Computed values

We ran optB88-vdW on cubic TiCoCuSn (space group F-43m, cubic) and found that its formation enthalpy is -0.19 eV per atom. When trigonal K3InNb2O8 (space group P-3m1, trigonal) is calculated with SCAN+rVV10, the formation enthalpy is -2.53 eV per atom. We ran PBEsol on orthorhombic LaNdRh4Pt6 (space group Immm, orthorhombic) and found that its formation enthalpy is -0.55 eV per atom. We ran HSE06 on orthorhombic ordered FrCs0.5Rb0.5PtH2 (space group Amm2, orthorhombic) and found that its formation enthalpy is -0.32 eV per atom. We ran AM05 on triclinic LuAsSSe3 (space group P1, triclinic) and found that its formation enthalpy is -0.61 eV per atom. We ran SevenNet-l3i5 (machine-learned potential) on Nb4CN (space group P-3m1) and found that its formation enthalpy is -0.62 eV per atom. We ran r2SCAN-L on KRbMgZn2Se4 (space group Cm) and found that its formation enthalpy is -1.13 eV per atom. We ran r2SCAN on orthorhombic Ag4Cu (space group Immm, orthorhombic) and found that its formation enthalpy is 0.07 eV per atom. When rhombohedral CoTaO3 (space group R-3, rhombohedral) is calculated with PBEsol, the formation enthalpy is -1.89 eV per atom. When tetragonal Cd2SnPbSb4 (space group I-4, tetragonal) is calculated with PBEsol, the formation enthalpy is 0.06 eV per atom. We ran PBEsol on rhombohedral LiBiTe2 (space group R-3m, rhombohedral) and found that its formation enthalpy is -0.52 eV per atom. When triclinic ordered In0.25Ga0.75BiS (space group P1, triclinic) is calculated with BEEF-vdW, the formation enthalpy is -0.39 eV per atom. When monoclinic AgAlGeSe2S2 (space group C2, monoclinic) is calculated with TM, the formation enthalpy is -0.51 eV per atom. When rhombohedral copper chromium diselenide (CuCrSe2) (space group R3m, rhombohedral) is calculated with HSE06, the formation enthalpy is -0.65 eV per atom. We ran HSE06 on Zr2ZnN (space group R-3m) and found that its formation enthalpy is -1.05 eV per atom. When tetragonal Sr2Mn2OSe2F2 (space group I4/mmm, tetragonal) is calculated with r2SCAN, the formation enthalpy is -2.59 eV per atom. When LaNbAl4 (space group F-43m) is calculated with r2SCAN, the formation enthalpy is -0.28 eV per atom. We ran PBEsol on K2Ca2AsP (space group P-4m2) and found that its formation enthalpy is -0.65 eV per atom. We ran r2SCAN-L on monoclinic InGaBSb3 (space group Cm, monoclinic) (remark: doubtful: it includes the strain energy of another functional's geometry) and found that its formation enthalpy is 0.08 eV per atom. When orthorhombic Ag2B (space group Immm, orthorhombic) is calculated with r2SCAN+SOC, the formation enthalpy is 0.81 eV per atom. When trigonal Mo3Se4Te2 (space group P-3m1, trigonal) is calculated with r2SCAN+rVV10, the formation enthalpy is -0.37 eV per atom. We ran PET-MAD-S 1.6 (machine-learned potential) on MgPbZnSnTe4 (space group P2/m) and found that its formation enthalpy is -0.49 eV per atom. We ran HSE06 on orthorhombic ordered Cd0.4Mg0.6S0.6Se0.4 (space group Imm2, orthorhombic) and found that its formation enthalpy is -1.21 eV per atom. When rhombohedral Pd3Sn2S2 (space group R-3m, rhombohedral) is calculated with SG4, the formation enthalpy is -0.48 eV per atom.